formula & space group & case & theory & remark & integrated p spin density inside the atomic PAW sphere [electrons] \\
\hline
β-Si3N4 & P63/m & Bi on Si's site, charge -2, spin 1/2, about Cs symmetry, nucleus: N with 3 Si at 1.73 to 1.77 Å, 3.06 Å from the atom with the most spin, mean of 2 alike & hybrid DFT (HSE06) & - & 0.014 \\
α-alumina & #167 & complex of an aluminum vacancy and a zinc-for-aluminum substitution (V_Al–Zn_Al), charge -1, spin 3/2, about C1 symmetry, nucleus: O with 3 Al at 1.87 to 1.94 Å, with the most spin & hybrid DFT (HSE06) & the ground state is unsure & 0.641 \\
monoclinic zirconia & - & nickel-for-zirconium substitution (Ni_Zr), charge +1, spin 1/2, about C1 symmetry, nucleus: O with 3 Zr at 2.05 to 2.19 Å, 2.83 Å from the atom with the most spin & hybrid DFT (HSE06) & a lower, rearranged state exists & 0.024 \\
HZO (HfZrO4) & #7 & complex of an yttrium-for-hafnium substitution and a fluorine-for-oxygen substitution (Y_Hf–F_O), polar orthorhombic phase, Hf and Zr in alternate (001) planes, charge +1, spin 1/2, on the O site with 2 Hf and 1 Zr at a mean 2.11 Å, about C1 symmetry, nucleus: O with 2 Zr at 2.09 to 2.16 Å and 1 Hf at 2.16 Å, 2.73 Å from the atom with the most spin & hybrid DFT (HSE06) & a lower, rearranged state exists & 0.033 \\
monoclinic hafnium oxide & - & complex of a tin-for-hafnium substitution and a sulfur-for-oxygen substitution (Sn_Hf–S_O), charge +1, spin 1/2, on the O site with 3 Hf at a mean 2.08 Å, about C1 symmetry, nucleus: O with 2 Hf at 2.08 to 2.09 Å, 1 Sn at 2.22 Å and 1 S at 2.37 Å, 2.37 Å from the atom with the most spin & hybrid DFT (HSE06) & this charge is never the stable one & 0.306 \\
aluminum nitride (AlN) & - & complex of interstitial nitrogen and a gallium-for-aluminum substitution (N_i–Ga_Al), charge +2, spin 1/2, about C1 symmetry, nucleus: N with 1 N at 1.18 Å and 1 Al at 1.94 Å, part of the defect and with the most spin & hybrid DFT (HSE06) & - & 0.395 \\
monoclinic gallium oxide & - & strontium-for-gallium substitution (Sr_Ga), charge +2, spin 3/2, on the Ga site with 6 O at a mean 2.00 Å, about Cs symmetry, nucleus: O with 3 Ga at 1.87 to 2.09 Å, 2.33 Å from the atom with the most spin, mean of 2 alike & hybrid DFT (HSE06) & a lower, rearranged state exists; a state with opposed spins is lower; the ground state is unsure & 0.323 \\
cubic yttrium oxide & #206 & complex of a nitrogen-for-oxygen substitution and a germanium-for-yttrium substitution (N_O–Ge_Y), charge -1, spin 1/2, on the Y site with 6 O at a mean 2.28 Å, about C1 symmetry, nucleus: O with 1 Ge at 1.91 Å and 3 Y at 2.32 to 2.40 Å, 1.91 Å from the atom with the most spin & hybrid DFT (HSE06) & this charge is never the stable one & 0.059 \\
rutile TiO2 & P42/mnm & Rh on Ti's site, charge 0, spin 1/2, about C2h symmetry, nucleus: O with 1 Rh at 1.95 Å and 2 Ti at 1.98 to 1.99 Å, 1.95 Å from the atom with the most spin, mean of 2 alike & hybrid DFT (HSE06) & - & 0.076 \\
gallium nitride (GaN) & - & complex of a zinc-for-gallium substitution and an arsenic-for-nitrogen substitution (Zn_Ga–As_N), charge 0, spin 1/2, about Cs symmetry, nucleus: N with 3 Ga at 1.92 to 1.93 Å and 1 Zn at 1.96 Å, 3.27 Å from the atom with the most spin & hybrid DFT (HSE06) & - & 0.047 \\